Computed values

Cu3PTe4 (space group I-42m), (100)-plane biaxial strain: +2% / WC / average DOS within approximately ±0.2 eV of the Fermi level: 0.285 states/eV per atom
ordered Ba0.5Ca0.5NbO3 (space group Pmm2) / PBEsol / average DOS within approximately ±0.2 eV of the Fermi level: 0.247 states/eV per atom
InGaNAs (space group R3m) / WC / average DOS within approximately ±0.2 eV of the Fermi level: 0.113 states/eV per atom
CoPd3Ni2 (space group Amm2), +3% (001) biaxial strain, out-of-plane dimension fixed / PBE / average DOS within approximately ±0.2 eV of the Fermi level: 1.626 states/eV per atom / spin polarization P close to the Fermi level: -81.11 % / largest atomic spin magnetic moment: 2.072 μ_B / strain-induced change in total energy: 27.17 meV atom⁻¹ / mean in-plane normal stress in the tension-positive convention: 10.14 GPa
Hf3TiN4 (space group R-3m), +0.8% biaxial strain in the (10-10) plane / PBEsol / average DOS within approximately ±0.2 eV of the Fermi level: 0.313 states/eV per atom / strain-induced change in total energy: 2.419 meV atom⁻¹ / mean in-plane normal stress in the tension-positive convention: 4.342 GPa
Hf5Co4Ni (space group P4/mmm) / PBE / average DOS within approximately ±0.2 eV of the Fermi level: 0.876 states/eV per atom / spin polarization P close to the Fermi level: -4.62 % / largest atomic spin magnetic moment: 0.775 μ_B
SbGaSe2Te (space group Cm), +3.6% uniaxial strain along [001], other dimensions held / PBE+D3(BJ) (remark: doubtful) / average DOS within approximately ±0.2 eV of the Fermi level: 0.151 states/eV per atom
Pt (space group Fm-3m) / r2SCAN / average DOS within approximately ±0.2 eV of the Fermi level: 1.747 states/eV per atom / Fermi-surface average of vF: 4.292 10⁵ m/s / Hill shear modulus: 54.70 GPa / modulus of elasticity (Hill average): 153.9 GPa / elastic stiffness coefficient c11: 333.4 GPa / elastic stiffness coefficient c12: 244.5 GPa [observed: shear modulus 64 GPa (approximate, depends on sample preparation), Young's modulus 171 GPa (face-centered cubic), C11 346.7 GPa (fcc, 298 K), C12 254 GPa (fcc)]
W2Ta (space group Fmmm), cell parameters taken from W2Mo / MS2 / average DOS within approximately ±0.2 eV of the Fermi level: 0.428 states/eV per atom / Fermi-surface average of vF: 8.065 10⁵ m/s
ordered Si0.5Sn0.5 (space group I-4m2), external pressure of 2 GPa / PBEsol / average DOS within approximately ±0.2 eV of the Fermi level: 0.394 states/eV per atom / Fermi-surface average of vF: 12.57 10⁵ m/s
ordered TiS1.5Se0.5 (space group P3m1), cell parameters taken from Mo2S3Se / r2SCAN / average DOS within approximately ±0.2 eV of the Fermi level: 0.269 states/eV per atom
zirconium nickel tin (space group P-62m) / WC / average DOS within approximately ±0.2 eV of the Fermi level: 0.596 states/eV per atom